First-principles data

compound & symmetry & system & theory & result \\
\hline
Hf2CuSb3 & No. 115 & Mg dopant on a Cu site (Mg_Cu), 1 out of 4 & PBE & cell length a 3.947 Å; cell length c 8.584 Å; average distance from the dopant site to its 8 nearest neighbors 2.972 Å; ΔV_atom/V_atom 1.561 % \\
PdTiSi2 & No. 31 & (100) surface, t_film = 7.8 Å & PW91 & N(E) within ~0.2 eV of EF 0.530 states/eV per atom \\
ferroelectric LiNbO3 & R3c & (11-20) surface, 5.2 Å film & HSE06@PBE & ionization potential 7.51 eV \\
AgCa & No. 63 & (001) surface, t_film = 13.7 Å & PBEsol & N(E) within ~0.2 eV of EF 0.623 states/eV per atom \\